Calculated properties

When a recoiling Al atom in AlF3 (α-AlF3 structure, bonded to 6 F, 176-atom cell at 0 K, kicked along [-0.28 1 -0.72 -0.28], 24° from pointing at a bonded neighbour, on a line that passes 0.8 Å from the F atom 1.6 Å ahead, one trajectory after a recoil of 74 eV) is calculated with r2SCAN molecular dynamics, the excess potential energy over the defect-free crystal at t = 404.85 fs is 23.38 eV.

We ran r2SCAN molecular dynamics on one impact of a neutral 25 eV He atom on bare (0001) surface of β-Si3N4 in a reconstructed form (θ = 0° from the surface normal, impact parameter b = 1.78 Å (N, depth 0.8 Å) and 0.46 Å (Si, depth 1.9 Å), T_slab = 0 K, depth = 0 at the topmost host atom, negative above) (remark: the pseudopotentials make the closest collision's repulsion too low; one trajectory, not a mean) and found that its potential energy change at 83.7 fs is 3.65 eV.

We ran rev-vdW-DF2 on the reaction Co(tmeda)Cl2(g) + 3 Al(CH3)3(g) → CoAl(s) + 2 AlCl(g) + 13/2 C2H4(g) + 2 HCN(g) + 15/2 H2(g) (tmeda: tetramethylethylenediamine) (remark: this method missed its lab check, putting depositions too far uphill) and found that its electronic energy change of the reaction, ΔE is 10.11 eV, its Gibbs free energy of reaction at 200 °C and 1 bar partial pressure of each gas is -0.22 eV, its Gibbs free energy of reaction at 300 °C and 1 bar partial pressure of each gas is -1.99 eV and its Gibbs free energy of reaction at 400 °C and 1 bar partial pressure of each gas is -3.76 eV.

When the C_N-Hf_Al complex in aluminum nitride (q = 0, C3v) is calculated with HSE06 at r2SCAN's lattice, the ⟨d(C–Al)⟩ over 3 Al neighbors of the defect C is 1.914 Å.

We ran HSE06 on r2SCAN+rVV10 geometries on wurtzite GaN alloyed with Mg and Hf at 16.7% and 16.7% of the cation sites, respectively (uniform switching path through layered-hexagonal, (0001) film, ε_biax = 0%, one quasirandom Ga32Mg8Hf8N48 cell) (remark: not checked against measurements) and found that its energy barrier for polarization reversal is 352.9 meV per formula unit.

When an In atom (bonded to 6 O at 2.12 to 2.35 Å) in non-crystalline In–Ga–Zn oxide with [In]:[Ga]:[Zn] = 3:1:1 (defect-free, melt-quenched sample 6) is calculated with r2SCAN with semicore states (remark: such values missed their lab check, which had only other elements; a learned potential made the glass), the ¹¹⁵In quadrupolar coupling constant C_Q is -84 MHz.

When interstitial H (charge 0; as H on metal; nearest metals Zn at 1.8 Å, Ga at 2.2 Å, In at 2.5 Å, Ga at 3.2 Å and Ga at 3.4 Å) in non-crystalline In–Ga–Zn oxide with [In]:[Ga]:[Zn] = 2:3:1 is calculated with HSE06 (remark: not checked against measurements; a learned potential made the glass; the structure isn't a minimum in HSE06), the energy relative to the average of the two neighboring charge states, positive if this configuration is never stable, with only the hydride counted at -1 is 2.20 eV.

When the V_Si-H_i complex in 4H-silicon carbide (hexagonal Si site, spin moment 2 μB in charge state -1 and 1 μB in charge state -2, metastable in charge state -2) is calculated with HISS + one-dimensional multiphonon theory with HSE06 coupling (remark: the spin is unsure; the carrier changes its orbital on the way; from an extrapolated curve; such values missed their lab check badly, and real capture can be far faster), the direct NMP electron capture cross section, 300 K, charge state -1 is 8.6e-19 cm².